## InGaZnO4 quenched into the amorphous state at 270 K ps⁻¹, Ga atom (bonded to 4 O; 3.42 Å from the defect) at interstitial H (charge +1; as a hydroxyl; nearest metals Zn at 2.6 Å, In at 2.6 Å, In at 2.7 Å, Ga at 3.4 Å and Ga at 3.4 Å)
HSE06 on r2SCAN geometries results
remark: such values missed their lab check; a learned potential made the glass
⁷¹Ga quadrupole coupling constant (C_Q): -20.6 MHz

## amorphous In-Ga-Zn-O (In:Ga:Zn = 2:1:2), Ga atom (bonded to 4 O; 3.24 Å from the defect) at interstitial H (charge -1; as H on metal; nearest metals Ga at 1.6 Å, Ga at 2.1 Å, Zn at 2.9 Å, Ga at 3.2 Å and Ga at 3.2 Å)
LAK on r2SCAN geometries results
remark: such values missed their lab check; a learned potential made the glass; usually not the lowest form at this charge
⁷¹Ga quadrupole coupling constant (C_Q): 26.6 MHz

## amorphous Ga2O3 (a-Ga2O3), Ga atom (bonded to 4 O at 1.80 to 1.91 Å), quenched structure 2, no defects
LAK on r2SCAN geometries results
remark: such values missed their lab check; a learned potential made the glass
⁷¹Ga quadrupole coupling constant (C_Q): -26.2 MHz